When MnLa2C2 in I4/mmm is calculated with DFT-PBEsol, the magnetic moment per atom is 0.29 μB per atom.
We ran DFT-PBEsol on Ba4NiAsO8 in Cmmm and found that its magnetic moment per atom is 0.07 μB per atom.
When MnAl in Pm-3m, No. 221 is calculated with DFT (LDA), the magnetic moment per atom is 0.88 μB per atom.
When MnSn2 in I4/mcm (spins parallel) is calculated with AM05, the magnetic moment per atom is 0.65 μB per atom.
We ran WC on Al2Fe3Ge in R-3m (remark: not the ground state) and found that its magnetic moment per atom is 0.76 μB per atom.
We ran HSE03 on VSn2PtS8 in P2/m (remark: doubtful: the run may have ended in a false, metastable or unconverged electronic or spin state) and found that its magnetic moment per atom is 0.09 μB per atom.
We ran DFT (r2SCAN) on Ir3Co in Imm2, No. 44 (two-up, one-down spin sequence) and found that its magnetic moment per atom is 0.27 μB per atom.
We ran DFT-PBEsol on an isolated sheet of CoCrS2Br2 (εxx = +2%, other strain components zero, x ∥ shortest lattice vector) and found that its magnetic moment per atom is 0.50 μB per atom.
When Pt7Ni2 in P-31m (spins alternating (11-20) planes) is calculated with MS-PBEl, the magnetic moment per atom is 0.00 μB per atom.
We ran hybrid DFT (HSE06) on Cs2CaMn2Te4 in C2/m (+1.6% biaxial strain in the (010) plane) and found that its magnetic moment per atom is 0.00 μB per atom.
We ran DFT (r2SCAN) on Pb2CrReO6 in Fm-3m (remark: doubtful) and found that its magnetic moment per atom is 0.10 μB per atom.
We ran HSEsol on L12 FePd3 (P = 2.5 GPa) and found that its magnetic moment per atom is 1.15 μB per atom. Measurements on FePd3 (Cu3Au type, Pm-3m) at ambient pressure find a saturation moment per atom of 1.09 μB (0 K, ordered state).
We ran DFT (r2SCAN) on D019 Fe3Ga (+2% axial strain along [0001] at fixed cross-section) and found that its magnetic moment per atom is 1.81 μB per atom.
We ran WC on Ca2MnO3 in Immm, No. 71 (+2.4% strain applied along the [010] axis) and found that its magnetic moment per atom is 0.00 μB per atom.
When VHfTaS6 in R3, No. 146 (lattice fixed to that of VHfTaSe6) is calculated with r²SCAN+D3(BJ), the magnetic moment per atom is 0.22 μB per atom.
When RbCo3O6 in C2/m, No. 12 ((010) biaxial strain, ε = +1%) is calculated with hybrid DFT (HSE06), the magnetic moment per atom is 0.20 μB per atom.
When TiVO3 in R3c, No. 161 is calculated with PBE+U, the magnetic moment per atom is 0.00 μB per atom.
When MoCrIr6 in P4/mmm is calculated with MS0, the magnetic moment per atom is 0.25 μB per atom.
We ran PBEsol+SOC on gamma′-Co4N and found that its magnetic moment per atom is 1.25 μB per atom.
When CrSCl in Pmmn (+1% biaxial strain in the (001) plane) is calculated with rev-vdW-DF2, the magnetic moment per atom is 1.00 μB per atom.
When Mn2Co3Ge in P-3m1, No. 164 is calculated with WC, the magnetic moment per atom is 1.50 μB per atom.
We ran PBEsol+SOC on WMn2In in P4/mmm, No. 123 and found that its magnetic moment per atom is 0.20 μB per atom.
When YFeB in P4/nmm, No. 129 (ε_biax = +3% in the (001) plane, all other strains zero) is calculated with r²SCAN+rVV10 (remark: doubtful: it relaxed to a cell whose proportions differ from the given one's by over 8%), the magnetic moment per atom is 0.52 μB per atom.
We ran HISS on NbMnFeGa in P-43m (on the lattice of VMnFeGa) (remark: doubtful: the cells may be in different spin or electronic states, so their differences needn't come from the stated change) and found that its magnetic moment per atom is 0.49 μB per atom.